Simulation summary

| Formula | Symmetry | Functional | Result |
|---|---|---|---|
| Mg₂Pt₃Sn₂ | R3m, #160 | DFT (r2SCAN) | ρλ figure of merit along the worst transport axis 16.1 ×10⁻¹⁶ Ω m² |
| Cu₂PS₄ | I4̄2m, #121 | DFT (r2SCAN) | ρλ figure of merit along the worst transport axis 34.6 ×10⁻¹⁶ Ω m²; transport spin polarization -67 % |
| K₃ScZr₂S₆ | C2/m, #12 | DFT (r2SCAN) | ρλ figure of merit along the worst transport axis 192 ×10⁻¹⁶ Ω m² |
| NbNi₁₅Al₄ | P4/mmm, #123 | DFT (r2SCAN) | ρλ figure of merit along the worst transport axis 55.9 ×10⁻¹⁶ Ω m²; transport spin polarization 19 % |